First-principles data

optB88-vdW//r²SCAN+rVV10 run on methylated amorphous SiO2 (a model of SiOCH), with 2.8 Si-CH3 and 1.4 OH per nm², tris(acetylacetonato)ruthenium adsorbed on a full inhibitor layer of (dimethylamino)trimethylsilane (bound by SiMe3(NMe2) + H* → SiC3H9* + C2H7N; 0.7 per nm²), 1.45 nm² cell (remark: not checked against measurements; crowded by its periodic images; one patch of a glass that a learned potential made; the slab may have a lower form) finished: molecular ΔE_ads (negative for binding) = -1.53 eV
DD-RSH-CAM run on ZnInGaO4 in R3m, Cr on In's site (remark: this charge state isn't settled) finished: nearest-neighbour Cr–O distance, charge state +2 = 1.86 angstrom, Δr(Cr) from the lattice site, q = +2 = 0.11 angstrom, nearest-neighbour Cr–O distance, charge state +1 = 1.91 angstrom, Δr(Cr) from the lattice site, q = +1 = 0.00 angstrom, nearest-neighbour Cr–O distance, charge state 0 = 2.05 angstrom, Δr(Cr) from the lattice site, q = 0 = 0.01 angstrom